Calculated properties

With scalar-relativistic r2SCAN, we obtain for the isolated neutral P–Ni diatomic system (ΔE = E_pair − ΣE_atom, lowest electronic state identified) (remark: not checked against measurements) an interaction potential at an internuclear distance of 0.2 Å of 8010.3 eV, an interaction potential at an internuclear distance of 0.25 Å of 5045.7 eV, an interaction potential at an internuclear distance of 0.3 Å of 3294.7 eV, an interaction potential at an internuclear distance of 0.35 Å of 2229.4 eV, an interaction potential at an internuclear distance of 0.4 Å of 1548.2 eV and an interaction potential at an internuclear distance of 0.45 Å of 1104.9 eV. With ωB97M-V/C-PCM//B3LYP-D4, we obtain for the aqueous cleavage of the Si-N bond of Si(NH2)2F-NHSiH3 (a cluster model of silicon nitride) by HF (3 further explicit waters, etchant at 1 mol/L, associative path) (remark: this method missed its lab check) a complexation free energy at 25 °C (reactant complex minus separated reactants) of 27.8 kJ/mol, a Gibbs free energy of the first transition state (Si-F bond formation) relative to the separated reactants at 25 °C of 33.4 kJ/mol, a G(first intermediate, adduct) − G(separated reactants) at 25 °C of -45.1 kJ/mol, a free energy of the second transition state (formation of the Si–O bond) relative to the isolated reactants at 25 °C of 8.0 kJ/mol, a G(INT2, adduct) − G(separated reactants) at 25 °C of 4.7 kJ/mol and a relative free energy of TS3 (3 H transfers, 25 °C, isolated reactants = 0) of 11.7 kJ/mol. Calculations on the etch step (*N)2(*NH)Si(SH) + H2O(g) → (*N)2Si(OH)(SH)···*NH2 (H2O adding across the Si-N back bond (to *NH)) on β-phase Si3N4 (0001) surface functionalized with NH2 at 6.0 groups/nm² and NH at 6.0 groups/nm² (in-plane cell area of 1.50 nm²) with r2SCAN+rVV10 yield a ΔZPE‡ (relative to the adsorbed state) of -0.08 eV, a ZPE correction to the transition-state energy relative to the separated reactants of 0.00 eV, a zero-point vibrational energy (ZPVE) correction to the pre-reaction adsorption energy of 0.08 eV and a ZPE correction to the reaction energy (separated reactants → product) of 0.16 eV. With RPBE on rescaled r2SCAN geometries, we obtain for a free-standing 1.21 nm thick (110) film of NiAl [Pm-3m] (6 atomic layers, 300 K, current along [001]) (remark: not checked against measurements) a Sharvin conductance per width G_Sh/W at a Fermi-level offset of -0.2 eV of 15.3 G₀/nm, a Sharvin conductance per width G_Sh/W at a Fermi-level offset of -0.1 eV of 16.2 G₀/nm, a Sharvin conductance per width G_Sh/W at a Fermi-level offset of +0.1 eV of 14.7 G₀/nm and a Sharvin conductance per width G_Sh/W at a Fermi-level offset of +0.2 eV of 14.0 G₀/nm. Calculations on t-BaTiO3, 180° domain wall, (110) wall plane (-1% in-plane biaxial strain, polar axis out of plane) with HSE06 on r2SCAN+rVV10 geometries (remark: not checked against measurements) yield a computed bandgap (of a single domain, on the supercell's k-mesh) of 3.4 eV, a computed bandgap (with the walls, on the supercell's k-mesh) of 3.4 eV, a VBM shift relative to a single domain of 0.00 eV and an E_c − E_c(single domain) of -0.01 eV. With harmonic transition-state theory on optB88-vdW//rev-vdW-DF2, we obtain for the reaction Cu(acac)2* + H* → Cu(acac)* + Hacac* on Al-terminated θ-CuAl2(001) (Hacac: acetylacetone (enol), acac: acetylacetonate) (remark: the same calculation in rev-vdW-DF2 missed its lab check on barriers; the surface itself rearranges; the barrier may be far too high, as the path may not begin at the reactant's lowest pose) a log10 of the reverse rate constant in s⁻¹ at 300 °C, per site at unit coverages of -9.3. Calculations on the gas-phase dissociative ionization e⁻ + EtCOOH → CH3CHC(O)OH + H⁺ + 2 e⁻ (parent molecule: propionic acid) with r2SCAN-D4//ωB97X-D3(BJ) yield a 0 K thermochemical threshold energy of 17.28 eV. With r2SCAN+rVV10, we obtain for a short-circuited MoN(0001)/HfO2(111)/MoN(0001) capacitor with a polar Pca2_1 film and Mo-terminated electrodes (NiAs-structure MoN strained onto a film of 6 cation planes, atomically abrupt contacts, single-domain state, zero of polarization at cubic fluorite, plane numbering follows the polarization direction) (remark: not checked against measurements; the electrode is strained by up to 5.9%) a cation–anion polar displacement along the film normal in cation plane 1 of 0.16 Å, a cation–anion polar displacement along the film normal in cation plane 2 of 0.17 Å, a cation–anion polar displacement along the film normal in cation plane 3 of 0.16 Å, a cation–anion polar displacement along the film normal in cation plane 4 of 0.16 Å, a cation–anion polar displacement along the film normal in cation plane 5 of 0.17 Å and a cation–anion polar displacement along the film normal in cation plane 6 of 0.15 Å. With r2SCAN+rVV10, we obtain for the band of the rock of CH3 bonded to Si (mixed with the antisymmetric Si-C stretch of CH3 bonded to Si; the 2nd highest in wavenumber of 3 such; 2 modes per cell) at the reacting site after the step O-H* + SiMe3(OEt) → O-SiMe3* + EtOH on OH-terminated amorphous SiO2 (4.1 OH nm⁻²) (simulation cell of 1.5 nm²) (remark: one small patch, and a learned potential made the glass; the product may have lower forms) a relative weight of the specified vibration in the band of 61 %. With r2SCAN, we obtain for Au on Al's site in wurtzite AlN [P63mc] (in its lowest form at each charge) (remark: not checked against measurements) a P_min (q = -1, E_F at VBM), lowest principal value of the elastic dipole tensor P_ij (P > 0 for expansion) of 5.6 eV, an intermediate principal value of the force dipole tensor (elastic dipole, positive for dilation of the crystal) in the -1 charge state, E_F at the valence band top of 18.3 eV and a maximum eigenvalue of the elastic dipole tensor P_ij for q = -1 and E_F = E_VBM (positive = expansive) of 18.3 eV. Calculations on an H atom (neighbours Ga at 1.62 Å (which has 3 O), In at 2.14 Å (4 O); nearest O at 2.78 and 2.81 Å) at an O vacancy holding one H (charge 0; as H on metal; the missing O was bonded to 2 In and 1 Ga; nearest metals Ga at 1.7 Å, In at 2.3 Å, In at 3.3 Å, Ga at 3.5 Å and Zn at 3.7 Å) in amorphous InGaZnO4 (cooled at 270 K/ps) with LAK on r2SCAN geometries (remark: not checked against measurements; a learned potential made the glass; this form is never the stable one in HSE06) yield an isotropic hyperfine constant A_iso of ¹H of 16.9 MHz, a ¹H HFCC (smallest-magnitude principal component) of 14.5 MHz, a ¹H A-tensor principal value (middle by absolute value) of 14.7 MHz and a principal hyperfine parameter A_ii of ¹H (largest in magnitude) of 21.5 MHz. Calculations on one Ti atom on free-standing graphene with a six-atom hole (one ring) whose 6 rim atoms each carry one H with rev-vdW-DF2 on r2SCAN+rVV10 geometries (remark: not checked against measurements) yield an activation energy for penetration of the sheet from the site where it lands of 1.02 eV. With r2SCAN+rVV10, we obtain for single Nb atom on freestanding pristine monolayer 1T-HfS2 (remark: not checked against measurements) an activation energy for penetration of the sheet from the site where it lands of 3.10 eV. With HSE06, we obtain for the F_i defect in magnesia [Fm-3m, No. 225] (lowest-energy structure on the migration pathway) (remark: not checked against measurements) a P_min (q = +1, E_F at VBM), lowest principal value of the elastic dipole tensor P_ij (P > 0 for expansion) of 11.2 eV, an intermediate principal value of the force dipole tensor (elastic dipole, positive for dilation of the crystal) in the +1 charge state, E_F at the valence band top of 14.3 eV and a maximum eigenvalue of the elastic dipole tensor P_ij for q = +1 and E_F = E_VBM (positive = expansive) of 21.8 eV. Calculations on the splitting of a free MgF2 molecule into neutral MgF and F fragments with ωB97M-V//ωB97X-D3(BJ) (remark: not checked against measurements) yield a D_0 of 6.00 eV. Calculations on thermal ALD of Ir on Ir(111) from Ir(CH2CHCHCH2)Cp, then O3, then H2 (doses: 10 Pa for 2 s then 100 Pa for 10 s then 100 Pa for 10 s, with 5 s purges) with a mean-field microkinetic model on rev-vdW-DF2 (worse than guessing on published processes) (remark: this model missed its lab check; the model has no sink for the precursor's carbon, so any that stays limits growth; self-limited growth) yield a net Ir loading per cycle at T = 200 °C of 0.42 atoms/nm² and a net Ir loading per cycle at T = 300 °C of 1.8 atoms/nm².